crystal  space group  system  theory  remark  result
Ru(0001) surface with a monolayer of hydrogen adsorbed at fcc hollow sites  -  C atom (in C2H5O; bonded to 3 H and C) of reacted MeCHO (turned into C2H5O (with H from the slab, on Ru)), θ = 0.99 nm⁻²  r2SCAN+rVV10  other products may be lower  bond distance R(C–H) 1.09 Å; C-C bond distance 1.51 Å; z − z(top heavy atom of the adsorbate-free surface) 3.6 Å
CH3F adsorbed on Al-terminated θ-CuAl2(001)  -  -  optB88-vdW//rev-vdW-DF2  the same calculation in rev-vdW-DF2 missed its lab check  ΔE_ads (negative for stable adsorption) -0.27 eV; formation energy w.r.t. CH4(g) + HF(g) + H2(g) 0.80 eV
ligand-exchange equilibrium [Ge(OH)4] + C6H8O7 ⇌ [Ge(C6H6O7)(OH)2(H2O)] + H2O in water  -  ligand, in any protonation state: citrate  ωB97M-V/C-PCM//B3LYP-D4 with no outer waters  not checked against measurements, and ωB97M-V/SMD's mean absolute error on binding constants is 8.1 log units  log K value for the reaction at 25 °C -2.6
gas-phase dissociative electron attachment e⁻ + AlMe2(OH) → AlMe2 + OH⁻  -  -  CCSD(T)//ωB97X-D3(BJ)  not checked against measurements  thermochemical threshold Eth(0 K) 3.88 eV
the aqueous cleavage of the Si-Br bond of Si(SiH3)3-Br (a cluster model of silicon after a halogen's etch) by water (helped by NH3)  -  3 further explicit waters, etchant at 1 mol/L, direct path with no adduct  ωB97M-V/SMD//B3LYP-D4  this method missed its lab check  Gibbs free energy of the reactant complex relative to the separated reactants at 25 °C 28.0 kJ mol⁻¹; Gibbs energy ΔG of the post-reactive complex relative to the reactants at infinite separation (25 °C) -45.3 kJ mol⁻¹
gaseous WOS  -  name: oxosulfidotungsten  ωB97M-V//ωB97X-D3(BJ)  not checked against measurements  vertical electron detachment energy of the anion 2.78 eV
removal of one neutral hydrogen atom from BH2Br⁺ in vacuum to leave BHBr⁺  -  -  ωB97M-V//ωB97X-D3(BJ)  not checked against measurements  energy change on dissociation at 0 K 1.14 eV
dissociation of [Co(H2O)6]³⁺ into [Co(OH)(H2O)5]²⁺ and H⁺ in water  -  -  PBE0-D3(BJ)/SMD//B3LYP-D4 with no outer waters and a literature proton hydration energy  the same calculation in ωB97M-V/SMD missed its lab check; the method's mean absolute error on like measurements is 4.1 log units  pK_a at 25 °C -5.3
gaseous BF3(PMe3)  -  name: trifluoro(trimethylphosphine)boron  B2GP-PLYP-D3(BJ)//ωB97X-D3(BJ)  not checked against measurements  ionisation energy (vertical) 10.24 eV; IP_ad (cation is a complex of weakly interacting fragments) 8.22 eV
nitrogen incorporated in place of oxygen in an amorphous oxide of In, Ga and Zn in the atomic ratio 1:1:2  -  O site with bonds to Ga (1.80, 1.88 Å) and Zn (1.96 Å) before defect formation, εF at the CBM, μ = ½E(N2) and ½E(O2)  HISS  a learned potential made the glass; not checked against measurements, and a related check on crystals missed; a single hole may be bound too weakly; one site in one model  E_f (q = 0) 4.45 eV
α-cristobalite SiO2(101) with 4.9 single silanols per nm²  -  C atom (in C4H12NOSi; bonded to 3 H and C; one of 2 alike) of the adsorbed product of the step O-SiH2(NEt2)* + N2O → O-SiH(NEt2)(OH)* + N2 (earlier: SiH2(NEt2)2 binds at O-H and loses NEt2 as HNEt2), coverage 0.61 per nm²  PBEsol ΔSCF on r2SCAN+rVV10 geometries  its lab check passed, but had no case like this; the product may have lower forms  C 1s BE (vs. E_vac of the adsorbate-free surface, one-point calibration to experiment) 290.25 eV
amorphous In-Ga-Zn oxide (In:Ga:Zn = 5:1:6)  -  O atom (bonded to 1 In, 1 Ga and 2 Zn; 2.49 Å from the defect) at interstitial H (charge -1; as H on metal; nearest metals Zn at 1.7 Å, Zn at 1.8 Å, In at 2.6 Å, In at 2.9 Å and Ga at 3.0 Å)  r²SCAN  such values missed their lab check; a learned potential made the glass; usually not the lowest form at this charge  ¹⁷O NMR quadrupolar coupling parameter C_Q -2.65 MHz; ηQ 0.87
O interstitial in amorphous In-Zn-O (In:Zn = 5:1)  -  site where the 0 charge state forms a peroxide anion, one O coordinated to three In at 2.19, 2.20 and 2.64 Å, the other to two In at 2.13 and 2.29 Å  HISS  a learned potential made the glass; not checked against measurements, and a related check on crystals missed; a single hole may be bound too weakly; one site in one model; includes a lasting rearrangement of the glass  correlation energy U including structural relaxation -0.90 eV
tantalum mononitride  P-6m2, hexagonal  H randomly substituted for N, 12% of N sites, equivalent to 5.9 per 100 total lattice sites  PBEsol  -  typical nearest-neighbor distance d(H–H) 3.00 Å; typical interatomic distance from hydrogen to the closest nitrogen atom 2.62 Å; typical interatomic distance from hydrogen to the closest tantalum atom 2.04 Å; typical nearest-neighbor distance d(N–N) 2.87 Å; typical interatomic distance from nitrogen to the closest tantalum atom 2.20 Å; typical nearest-neighbor distance d(Ta–Ta) 2.87 Å
wet-etch step in which aqueous OH⁻ breaks the Si-O bond of the SiO2 cluster model SiF3-OSi(OSiH3)3  -  plus 3 explicit H2O, etchant conc. 1 M, proceeding associatively on a path other than the lowest found  PBE0-D3(BJ)/SMD//B3LYP-D4  this method missed its lab check; rough, as a constrained structure stands in for a saddle; the vibrations don't confirm a saddle  ΔG‡ at 25 °C (maximum rise in G from the reactants or any prior minimum) 69.3 kJ mol⁻¹
porous methylated silica glass (SiCOH) containing two CH3 groups per three Si (modeled by Si27C18O45H54)  -  one H2O molecule  PBE0-D3(BJ) on r2SCAN+rVV10 geometries  the same calculation in r2SCAN+rVV10 missed its lab check on average over such films; the glass is a bond-switching model; in some cells one of the path's saddles is unconfirmed, so the barrier may be too low, or a lower path may be missing  median percolation barrier for permeation through 5 glass cells, each measured from the free gas -0.24 eV; 5-cell median of the bottleneck energy on the easiest diffusion path through the glass, relative to the most stable site 0.20 eV
Zn-site-doped ZnO (P63mc, [Lu]/([Lu]+[Zn]) = 6.25%, N_Lu = 2.6×10²¹ cm⁻³)  -  non-SOC calculation, ordered array of neutral impurities, host at its undoped r2SCAN lattice constants  r²SCAN  not checked against measurements  electron Fermi energy (EF − Ec) from the unperturbed host band structure at the same carrier concentration 1.769 eV; density of states at the Fermi energy for a rigid-band model of the pristine host with equal electron density 3.3e+21 per eV per cm³
α-AlF3 (01-12) surface with one additional AlF3 unit on it  -  ligand transfer F* + HBr → Br* + HF, which hands Br to the added Al atom (originally bonded to 5 F), 1.92 nm^2 surface supercell  HSE06-D3(BJ)//r2SCAN+rVV10  not checked against measurements  reactant adsorption energy before reaction (negative means binding) -0.93 eV; ΔE_rxn (separated reactants → separated products) 0.23 eV; energy change from the separated reactants to the products as adsorbed, desorption not included 0.02 eV; desorption energy (E_des) of the gas-phase product 0.21 eV
amorphous Ta2O5 with 4.7 OH per nm²  -  HfCl4 adsorbed on a full inhibitor layer of (dimethylamino)trimethylsilane (bound by SiMe3(NMe2) + H* → SiC3H9* + C2H7N; 3.9 per nm²), less one molecule per cell,, 1.27 nm² cell  transition-state theory on ωB97M-V//r2SCAN+rVV10  not checked against measurements; one patch of a glass that a learned potential made; the slab has a lower form; with estimated vibrations  Arrhenius E_des for intact molecular desorption at 250 °C 0.95 eV; log10 k_des (k_des in s⁻¹) for desorption of the intact molecule at 150 °C 6.2; log10 k_des (k_des in s⁻¹) for desorption of the intact molecule at 250 °C 8.3; log10 k_des (k_des in s⁻¹) for desorption of the intact molecule at 350 °C 9.8
gaseous AuCl(PF3)  -  name: chloro(trifluorophosphine)gold  binary-encounter-Bethe (BEB) theory on Hartree-Fock orbitals with an ωB97M-V threshold  not checked against measurements; Hartree-Fock's electronic state may differ from DFT's  total ionisation cross section σ_ion for 100 eV electrons 13.1 Å²; total ionisation cross section σ_ion for 200 eV electrons 11.1 Å²; total ionisation cross section σ_ion for 500 eV electrons 6.98 Å²; total ionisation cross section σ_ion for 1000 eV electrons 4.35 Å²
A-lanthanum(III) oxide  -  substitutional Pb on the La site  G0W0 from r2SCAN + r2SCAN relaxation energies  spin-orbit coupling matters here, and is left out; r2SCAN misplaces the host's 4f levels; the host's gap may be too narrow; not converged with the cell's size; not checked against measurements  (+/-) level relative to the valence band maximum 1.68 eV
Al2O3 (amorphous, 7.2 surface F per nm²)  -  W atom (bonded to 6 F, and to O of the surface) of intact adsorbed WF6, θ = 0.90 nm⁻²  r2SCAN on r2SCAN+rVV10 geometries  one small patch, and a learned potential made the glass; the surface is metastable, as it has a lower form; a bond of the surface opens; less sure, as electrons probably drifted into a level that the hole pulls down  Bader charge on W in the core-hole state, including the charge of the hole 3.18 e; increase in the adsorbate's Bader electron population with the core hole (an overestimate of the charge transfer) 0.48
Mn at the Σ9 (221)[1-10] symmetric tilt boundary in face-centred cubic Cu  -  solute concentration per unit boundary area: 1.3 nm⁻²  RPBE  the same calculation in r2SCAN missed its lab check  segregation energy at the most stable site, relative to the most stable site in bulk Cu (negative = bound) -0.04 eV
diamond cubic silicon  Fd-3m, cubic  H interstitial adjacent to a substitutional Pt impurity, charge 0, Cs symmetry, local vibrational mode: the highest of 3, mainly a stretch of Pt-H  PBEsol at r2SCAN's lattice  -  harmonic wavenumber for a supercell of 64 lattice sites with single-k-point sampling 1865 1/cm
Cu⁺ formation with allyl radical loss by electron impact in the gas phase (e + Cu(C3H5) → Cu⁺ + C3H5 + 2e)  -  -  PBE0-D3(BJ)//ωB97X-D3(BJ)  not checked against measurements  thermochemical threshold Eth(0 K) 9.66 eV
isolated slab with 6 metal-atom layers built from bulk ferroelectric Pca21 Hf0.5Zr0.5O2 in the (111) orientation  -  polar axis: c, ordering: alternate Hf and Zr planes, adsorbates: none  r2SCAN+rVV10  the same calculation in HSE06 missed its lab check; the k-mesh can miss a band edge  ionisation potential from the bulk valence band maximum at the positively polarised face 6.15 eV; E_vac − E_VBM(bulk) at the negative polar surface 8.45 eV
polar o-HfO2 with 3.12% of the cations replaced by Mg and 1.56% of the O sites left vacant as compensation  -  (111) thin film under -2% epitaxial strain, equal biaxial, one Hf31MgO63 SQS supercell, single-domain, Cartesian 1 along the longest lattice vector of the polar cell, 3 along +P with fluorite as the zero of polarization  PBEsol  not checked against measurements  effective thin-film piezoelectric coefficient d33,f (substrate-clamped, along the surface normal) -2.62 pm/V
amorphous GaZnO_x (Ga/Zn = 1/1)  -  O atom (bonded to 1 Ga and 2 Zn; 3.12 Å from the defect) at an O vacancy (charge 0; the missing O was bonded to 2 Ga and 2 Zn; nearest metals Zn at 1.7 Å, Ga at 1.8 Å, Ga at 1.8 Å, Zn at 2.6 Å and Zn at 3.1 Å)  HSE06 on r2SCAN geometries  such values missed their lab check; a learned potential made the glass; the sign means little, as η is near 1  ¹⁷O NMR quadrupolar coupling parameter C_Q 4.75 MHz
Rh_6 on clean rutile TiO2(110)  -  lowest-lying isomer found, unreacted with the support  r2SCAN+rVV10  this method missed its lab check; the program warned about an electronic state; depends on the slab's thickness  energy to remove one atom from the cluster as an isolated adatom 1.36 eV
monoclinic hafnium dioxide  P2_1/c, monoclinic  native O interstitial, charge -1, spin 1/2, about C1 symmetry, nucleus: Hf with 8 O at 2.06 to 2.31 Å, 2.1 Å from the atom with the most spin  r2SCAN on HSE06 geometries  this charge is never the stable one; the isotropic part lacks core polarization  ¹⁷⁷Hf Fermi contact hyperfine interaction -25.3 MHz; dipolar ¹⁷⁷Hf hyperfine coupling constant T (A∥ = a_iso + 2T) -0.58 MHz
aqueous Si-O scission with NH3 as the etching species (SiF3-OSi(OH)3 cluster for SiO2)  -  1 M etchant, 3 more waters treated explicitly, associative channel  LC-ωPBE-D3(BJ)/SMD//B3LYP-D4  this method missed its lab check  Gibbs free energy barrier at 25 °C (largest rise from the reactants or any preceding minimum, including off-path minima) 78.2 kJ mol⁻¹; decadic logarithm of the Eyring–Polanyi rate per bond in s⁻¹ at 25 °C with etchant at 1 mol dm⁻³ -0.9
β-silicon nitride  -  substitutional P on the Si site, net spin moment: 1 μB for charge 0, 0 μB for charge -1, metastable defect configuration for charge 0  r²SCAN  one charge is never the lowest (negative U); it has rearranged away from the named sites; such values missed their lab check  energy released on relaxing charge state 0 from the equilibrium geometry of charge state -1 to its own 2.01 eV; energy released on relaxing charge state -1 from the equilibrium geometry of charge state 0 to its own 2.54 eV